* Ta3VC4 (C2/m), C2/m order: LAK (remark: doubtful: it includes the strain energy of another functional's geometry) energy relative to the P21/m order -5.845 meV/atom